First-principles data

1. Ga4 Mg3 Pt2 [C2/m, no. 12]: SevenNet-0 (machine-learned potential) formation energy -0.56 eV/atom
2. In1 Mn2 Pd4 Sb1 [R$\bar{3}$m, no. 166]: MACE-MPA-0 (machine-learned potential) formation energy -0.39 eV/atom
3. B2 Pd3 Yb1 [P6/mmm, no. 191]: MS2 (remark: doubtful: it includes the strain energy of another functional's geometry) formation energy -0.43 eV/atom
4. Ge2 Hf3 Nb3 Si1 [P$\bar{6}$2m, no. 189]: rSCAN formation energy -0.56 eV/atom
5. Ni6Al5Ge [Cmmm]: PET-OMat-S (machine-learned potential) formation energy -0.56 eV/atom
6. Bi1 Cu1 Pd1 S1 Se1 [Cmc2$_{1}$, no. 36]: BEEF-vdW formation energy -0.25 eV/atom
7. Cd1 S4 Te2 Zn5 [R3, no. 146]: GGA-PBEsol formation energy -0.62 eV/atom
8. Mo4 Ta1 Zr1 [Cmmm, no. 65]: r²SCAN formation energy -0.11 eV/atom
9. antiperovskite Sc$_{3}$PbB: r²SCAN formation energy -0.64 eV/atom
10. Au6Ga [R-3]: HSE formation energy -0.04 eV/atom
11. BiTaTe4 [C2/m]: LDA formation energy -0.13 eV/atom
12. Cu5 Ir1 [R32, no. 155]: PET-OMat-S (machine-learned potential) formation energy 0.07 eV/atom